DFT results

alluaudite-type Na₃In₂(PO₄)₃ was studied in DFT-r2SCAN (remark: without LO-TO splitting), where its top zone-centre optical mode equals 1166 cm^-1.